DFT results

Formula, Case, Theory, Remark, Result
2H-stacked MoSe₂ (P63/mmc) in which phosphorus substitutes for 1% of the selenium atoms (impurity density 3.2×10²⁰ cm⁻³), "bulk layered compound, periodic impurities in the neutral charge state, lattice vectors from r2SCAN+rVV10 before doping, SOC off", r²SCAN on r²SCAN+rVV10 geometries, "the same calculation in HSE06 missed its lab check; the mass is rough, as the band is strongly mixed", hole optical effective mass 1.08 m₀; bare plasma energy 0.643 eV
"HfO₂(001) (monoclinic, hydroxylated, bridging OH at 7.6 nm⁻²)", "surface O atom (bonded to 2 Hf, and to Al of the adsorbate; 0.4 Å below the adsorbate-free surface's top heavy atom) beside reacted AlCl3 (split into AlCl2 (on Hf and O) and Cl (on Hf)), surface concentration Γ = 0.95 nm⁻²", r²SCAN ΔSCF on r²SCAN+rVV10 geometries, "its lab check passed, but had no case like this; other products may be lower", "O 1s binding energy (referenced to the vacuum level of the adsorbate-free surface, calibrated to one measured line) 535.43 eV; O 1s binding energy shift relative to the substrate peak 0.13 eV; initial-state term of ΔE_B(O 1s) relative to the substrate line -0.31 eV; O 1s final-state shift vs. the substrate line 0.44 eV"